Within PET-OMAD-S (machine-learned potential), BaRhSi2 [R-3m] (remark: without LO-TO splitting) is found to have a highest Γ-point phonon frequency of 317 cm-1.